HSE06 on r2SCAN geometries gives an O atom (bonded to 1 Ga and 3 Zn; 2.85 Å from the defect) at an O vacancy with one H 3.9 Å away (charge -1; as H on metal; the missing O was bonded to 3 Ga; the metals nearest to the vacant site are Ga at 1.3 Å, Ga at 1.5 Å, Zn at 1.8 Å, Zn at 3.2 Å and Zn at 3.3 Å) in amorphous GaZnO_x (Ga/Zn = 1/1) (remark: such values missed their lab check; a learned potential made the glass; metals trap two of the electrons) a quadrupole coupling C_Q of ¹⁷O of 3.05 MHz.
rev-vdW-DF2 gives the reaction SiH3* → SiH2* + H* on Si-terminated IrSi(011) (axes b < a < c) precovered with 15.3 Si per nm² (in-plane cell area 1.57 nm²) (remark: this method missed its lab check on clean surfaces' barriers; the surface itself rearranges; the layer is metastable) a reverse activation barrier from the separately adsorbed products of 1.47 eV.
r2SCAN on r2SCAN+rVV10 geometries gives intact adsorbed acetic acid on pristine anatase TiO2(101) (adsorption density 0.86 nm⁻²) a shift of the vacuum level by the adsorbate (relative to the adsorbate-free surface) of -0.64 eV.
RPBE on rescaled rev-vdW-DF2 geometries predicts that one Br atom filling a single Ni vacancy 4.3 Å beneath the Al-terminated (100) facet of NiAl (remark: the same calculation in rev-vdW-DF2 missed its lab check on pure metals; the clean slab may be magnetic; run without spin, though it may be magnetic) has a substitution energy (Br taken from gaseous HBr minus ½ H2, Ni returned to ferromagnetic solid Ni) of 5.15 eV.
LC-ωPBE-D3(BJ)/SMD//B3LYP-D4 gives Si–O bond cleavage in SiF3-OSn(OH)3 (tin silicate cluster model) by HF with H3O⁺ in aqueous solution (with 3 extra water molecules treated explicitly, 1 mol L⁻¹ preassembled etchant, via an associative pathway) (remark: this method missed its lab check; includes the metal's uptake of water; the metal may hold too few waters; forms with a further bridge, which can be much lower, were left out) a Gibbs energy of the third intermediate relative to the separated reactants (adduct, 25 °C) of -66.7 kJ/mol, a Gibbs energy of the fourth transition state relative to the separated reactants (Si-O breaks and H transfer, 25 °C) of -31.7 kJ/mol and a Gibbs energy of the product complex relative to the separated reactants (25 °C) of -47.8 kJ/mol.
r2SCAN with HSE06 band edges + a polaron self-interaction correction predicts that a boron atom occupying a gallium lattice site (B_Ga) in monoclinic Ga2O3 (at the 4i position with 4 O nearest neighbours, average bond length 1.85 Å, under the growth conditions giving the lowest formation energy, Δμ(B) = -1.44 eV, Δμ(Ga) = -0.17 eV vs. the elemental references) (remark: not checked against measurements) has a formation energy with Fermi level at valence band top (charge +1) of -0.10 eV.
DFT-HSE06 predicts that the gallium-hydrogen pair (Ga_As–H_i) in ZB GaAs (spin state with total moment 1 μB for defect charge 0 and 0 μB for defect charge -1) (remark: such values missed their lab check) has an emission width at 0 K (electron capture at charge 0) of 0.17 eV and an emission width at 0 K (hole capture at charge -1) of 0.12 eV.
LAK ΔSCF on r2SCAN geometries predicts that the metal atom (of those within 4 Å) whose 1s level changes most at an O vacancy (charge +2) in amorphous InGaO_x (In/Ga = 3/1) (remark: not checked against measurements; a learned potential made the glass; without the cell's charged background, about 0.2 eV higher per unit of positive charge; some sites aren't minima in HSE06; some sites include a lasting rearrangement of the glass) has a core-level Ga 2p binding-energy shift (relative to its element's mean in the defect-free film, mean over 8 sites where that is Ga) of 0.16 eV, a core-level Ga 2p binding-energy shift (relative to its element's mean in the defect-free film, lowest of 8 sites where that is Ga) of -0.64 eV, a core-level Ga 2p binding-energy shift (relative to its element's mean in the defect-free film, highest of 8 sites where that is Ga) of 0.58 eV, a core-level Ga 2p binding-energy shift (relative to its element's mean in the defect-free film, mean over the 5 sites where it's bonded to 4 O) of 0.17 eV, a core-level Ga 2p binding-energy shift (relative to its element's mean in the defect-free film, mean over the 3 sites where it's bonded to 5 O) of 0.14 eV and a core-level In 3d binding-energy shift (relative to its element's mean in the defect-free film, mean over 27 sites where that is In) of 0.39 eV.
DD-PBE0 on HSE06 geometries gives C on O's site next to Ti on Hf's site in HfZrO4 (space group Pc) (polar orthorhombic phase, Hf and Zr in alternate (001) planes, charge -1, spin 1/2, on the O site with 2 Hf and 1 Zr at a mean 2.11 Å, about C1 symmetry, nucleus: Zr with 6 O at 2.03 to 2.32 Å and 1 C at 2.27 Å, 2.27 Å from the atom with the most spin) (remark: this charge is never the stable one) a net spin on the atom (in its Voronoi cell) of 0.013 electrons.
r2SCAN molecular dynamics gives the recoil ejection of O from the surface of initially bare Al(111), then modified (added O: 10.9 per nm²) (kick along the outward normal to the O atom, which has 3 O-Al bonds to the surface and lies 0.02 Å below the highest atom, 0.83 nm² cell at 0 K, one trajectory after a recoil of 10.81 eV) a gain in potential energy (at 4.82 fs) of 1.41 eV, a gain in potential energy (at 10.29 fs) of 4.17 eV, a gain in potential energy (at 15.91 fs) of 6.09 eV, a gain in potential energy (at 24.4 fs) of 7.28 eV, a gain in potential energy (at 34.61 fs) of 8.03 eV and a gain in potential energy (at 44.48 fs) of 8.54 eV.
LAK on r2SCAN geometries gives InSb (F-43m) at a substitutional Sn doping level of 4.5×10²⁰ cm⁻³ (Sb-site dopant fraction x = 3.12%) (without spin-orbit coupling, r2SCAN+rVV10 cell size and shape kept as before doping, periodically spaced neutral dopants) (remark: not checked against measurements) a Fermi level below the valence band edge (undoped host with as many holes in jellium) of 0.198 eV.
DFT-HSE06 gives the carbon-carbon pair (C_B–C_B) in h-BN (at the measured lattice, charge +1, spin 1/2, about C2v symmetry, nucleus: B with 3 N at 1.43 to 1.46 Å, 2.46 Å from the atom with the most spin) (remark: in a test radical the isotropic part was over 25% off the all-electron value) an isotropic ¹¹B hyperfine coupling a of -3.49 MHz and an axial ¹¹B hyperfine coupling b (A∥ = a + 2b) of -0.71 MHz.
HSE06 ΔSCF on r2SCAN+rVV10 geometries predicts that a surface Al atom (bonded to 5 O, and to N of the adsorbate; 1.6 Å below the adsorbate-free surface's top heavy atom) beside intact adsorbed aniline on hydroxyl-terminated alpha-Al2O3(1-102) with 4.1 terminal and 4.1 bridging OH groups per square nanometer (adsorption density 0.82 nm⁻²) has a core-level Al 2p3/2 binding-energy shift (relative to the substrate's own line) of 0.05 eV.
HSE06 band edges on the r2SCAN+rVV10 line-up predicts that a shorted capacitor of tetragonal (P4mm) KNbO3 (001) between Ru-ended RuAl(001) electrodes (16 cation planes thick, ending in NbO2 below and KO above, CsCl-type RuAl strained to fit the film, abrupt single-domain model, polarized away from the top interface) (remark: this method missed its lab check; the electrode is strained by up to 5.8%; sensitive to the k-mesh; carriers spilled into the film in r2SCAN+rVV10, so barriers and fields reflect a pinned band edge, not the interface) has an electron barrier (interface that the polarization points away from) of 0.36 eV, an electron barrier (interface that the polarization points toward) of -0.16 eV, a hole barrier (interface that the polarization points away from) of 2.55 eV and a hole barrier (interface that the polarization points toward) of 3.07 eV.
r2SCAN ΔSCF on HSE06 geometries predicts that a Ga atom (bonded to 1 H at 1.81 Å and 4 N at 1.97 to 2.02 Å; bonded to the added H; 4.0 Å into the GaN from the interface at the N face (000-1) of GaN) at interstitial H (charge -1; 4.7 Å into the GaN from the interface at the N face (000-1) of GaN) in a stack of Si3N4 on the polar planes of GaN (remark: atoms' shifts narrowly missed their lab check; one small model of the interface) has a core-level Ga 2p binding-energy shift (relative to the same atom without the defect) of -0.70 eV.
DFT-r2SCAN gives a free-standing 0.43 nm diameter [001] nanowire of Al3Ti (space group I4/mmm) (D022 structure, 8 atoms per repeat, as Al6Ti2) (remark: not checked against measurements; partly reconstructed from the ideal cut; magnetic here, unlike the bulk, perhaps spuriously) an excess energy over the bulk crystal (0 K) of 1.855 eV/atom and an excess energy per nominal surface area (0 K) of 2.05 J/m².
DD-PBE0 on r2SCAN geometries predicts that an isolated Ti atom dissolved interstitially in an amorphous Si-rich SiN:H dielectric (H atomic fraction 13%) (mean of per-cell minimum-energy sites) (remark: not checked against measurements; the glass is a bond-switching model) has a transition level above valence band (+2/+1) of 1.10 eV and a transition level above valence band (+1/0) of 1.81 eV.
DD-RSH-CAM gives a molybdenum interstitial defect (Mo_i) in ordered AlSb0.5As0.5 (space group P-4m2, No. 115) (ordered alloy) (remark: a lower state may be missing; this method missed its lab check on levels) a zero phonon line (hole capture at charge 0) of 0.91 eV, a relaxation energy (hole capture at charge 0) of 0.14 eV, a mean phonon energy (hole capture at charge 0) of 34 meV, a lower bound on the Huang Rhys factor (hole capture at charge 0) of 4.1, a classical barrier to nonradiative capture (hole capture at charge 0) of 1.05 eV and an emission peak if radiative (hole capture at charge 0) of 0.77 eV.
r2SCAN ΔSCF gives Si on Hf's site next to Ta on Hf's site in monoclinic HfO2 (space group P21/c) (charge +1, atom: Si with 4 O at 1.64 to 1.72 Å, part of the defect) (remark: such values missed their lab check; the frozen core may make Si's shifts 10 to 20% too large) a core-level Si 2p binding-energy shift (relative to Si on Hf's site at charge 0) of 0.13 eV, an initial-state part of the Si 2p shift (relative to Si on Hf's site at charge 0) of 0.12 eV and a final-state (screening) part of the Si 2p shift (relative to Si on Hf's site at charge 0) of 0.01 eV.
HSE06 ΔSCF on r2SCAN+rVV10 geometries gives an N atom (in C9H17N2O3Zr; bonded to 2 C and Zr; one of 2 alike) of the adsorbed product of the step O-Zr(C5H5)(NMe2)2* + O3 → O-Zr(NMe2)2(C5H5O3)* (earlier: ZrCp(NMe2)3 binds at O-H and loses NMe2 as HNMe2) on (101) surface of α-cristobalite SiO2 with a single-silanol density of 4.9 nm⁻² (adsorption density 0.61 nm⁻²) (remark: its lab check passed, but had no case like this; the product may have lower forms) a core-level N 1s binding energy (from the vacuum level of the adsorbate-free surface, calibrated to one measured line) of 403.28 eV.
HSE06 on r2SCAN geometries gives a Ga atom (neighbours O at 1.86, 1.88, 1.93 and 2.17 Å; H at 1.63 Å; nearest metal Zn at 2.89 Å; 1.63 Å from the defect) at an O vacancy holding one H (charge -1; as H on metal; the missing O was bonded to 1 In, 1 Ga and 2 Zn; nearest metals Zn at 1.6 Å, Zn at 1.8 Å, Ga at 2.2 Å, In at 2.3 Å and Zn at 2.6 Å) in amorphous mixed oxide of indium, gallium and zinc in the atomic proportions 1:3:6 (remark: such values missed their lab check; a learned potential made the glass; it may ionize in a larger cell; metals trap two of the electrons, and in HSE06 such forms are almost never as stable as charge +1) a quadrupole coupling C_Q of ⁷¹Ga of -12.3 MHz and a field-gradient asymmetry η of 0.62.
rev-vdW-DF2 gives NH2NH on PF3-precovered Rh(111) (3.0 PF3/nm²) (in-plane cell area 1.01 nm²) a net Bader charge on the adsorbate of -0.08 e, a work function change on adsorption of -0.64 eV and a highest harmonic wavenumber of the adsorbate of 3368 cm-1.
HSE06 ΔSCF on r2SCAN geometries predicts that an O atom (neighbours Ga at 1.84 Å (which has 4 O), Ga at 1.95 Å (3 O), Zn at 2.03 Å (4 O), Zn at 2.38 Å (5 O); 3.26 Å from the defect) at an O vacancy (charge 0; the missing O was bonded to 2 Ga and 1 Zn; nearest metals Ga at 1.5 Å, Ga at 1.5 Å, Zn at 2.3 Å, Ga at 2.9 Å and Ga at 3.3 Å) in amorphous GaZnO_x (Ga/Zn = 2/1) (remark: not checked against measurements; a learned potential made the glass) has a core-level O 1s binding-energy shift (relative to its element's mean in the defect-free film) of -0.14 eV.
HSE06 ΔSCF on r2SCAN+rVV10 geometries gives a C atom (in C3H9Si; bonded to 3 H and Si; C-Si 1.86 Å; one of 2 alike) of reacted SiMe3Cl (split into C3H9Si (on O) and Cl (on Zr)) on fluorinated (001) surface of monoclinic ZrO2 with a bridging F coverage of 7.5 nm⁻² (adsorption density 0.93 nm⁻²) (remark: not checked against measurements; other products may be lower) a core-level C 1s binding-energy shift (relative to C bonded to 3 H and Si in gaseous SiMe3Cl) of -0.95 eV.
r2SCAN on PBEsol geometries predicts that structurally amorphous W72Si18C10 (quenched from the melt) (remark: a learned potential made the glass) has a rough share of the projected density of states at the Fermi level (on W) of 97 %, a rough share of the projected density of states at the Fermi level (on Si) of 2 % and a rough share of the projected density of states at the Fermi level (on C) of 1 %.
RPBE predicts that N transport along the Σ7 symmetric tilt grain boundary of fcc Ir (boundary plane (321), tilt axis [-111]) (remark: the same calculation in r2SCAN missed its lab check) has an energy of the substitutional N above the most stable state of N there of 0.43 eV and an energy of the interstitial N above the most stable state of N there of 0.00 eV.
r2SCAN+rVV10 gives the reaction Se-Se + H2S → Se-SH + H-Se of one molecule with one Se-Se bond in GeSe2 in non-crystalline form (at one 2.34 Å bond picked for a low transition state and for a low product, with the attacked Se bonded to 1 Se and 1 Ge, and the leaving Se to 1 Se and 1 Ge at an angle of 101° to the bond, before the molecule comes) (remark: a learned potential made the glass) a Bader charge of the attacked Se of -0.24 e and a Bader charge of the leaving Se of -0.21 e.
harmonic transition-state theory on optB88-vdW//rev-vdW-DF2 predicts that the reaction Ni(Me-amd)2* + O* → Ni(Me-amd)* + CH3NC(CH3)(O)NCH3* on Ni(111) (Me-amd: N,N'-dimethylacetamidinate) (remark: the same calculation in rev-vdW-DF2 missed its lab check on barriers; only an estimate, as no saddle converged) has a log10 of the forward rate constant in s⁻¹ (200 °C, per site at unit coverages) of -14.7, a log10 of the forward rate constant in s⁻¹ (300 °C, per site at unit coverages) of -9.8, a log10 of the forward rate constant in s⁻¹ (400 °C, per site at unit coverages) of -6.3 and a log10 of the backward rate constant in s⁻¹ (300 °C, per site at unit coverages) of 1.5.
HISS gives a carbon atom occupying an aluminum lattice site (C_Al) in wurtzite AlN (spin state with total moment 1 μB for defect charge 0 and 0 μB for defect charge -1) (remark: such values missed their lab check) an emission width at 0 K (hole capture at charge -1) of 0.88 eV.
RPBE gives Mn substituting for Ni at the Σ11 (113)[1-10] symmetric tilt grain boundary in fluorite NiSi2 (one solute atom per 0.72 nm²) (remark: not checked against measurements) a segregation energy from a substitutional site in bulk NiSi2 (negative if bound) (most stable site) of 0.34 eV.
DFT-r2SCAN gives argon trapped by the titanium vacancy in TiSi2 (titanium silicide) (space group Fddd, No. 70) (Ar with 4 Ti and 10 Si neighbours, one Si moved onto an Ti site, vacancy formation included, Ar from Ar gas, removed Ti referenced to the pure element) (remark: not checked against measurements) a solution energy (without zero-point energy) of 9.63 eV and a solution energy (with zero-point energy) of 9.67 eV.
rev-vdW-DF2 predicts that SiCl2OC(CH3)(CHC(CH3)(O)) adsorbed on Sc/Si-terminated ScSi(010) (axes c < a < b) has a longest C-O bond length within the adsorbate of 1.47 Å, a O-Si bond length within the adsorbate of 1.72 Å and a longest Si-Cl bond length within the adsorbate of 2.40 Å.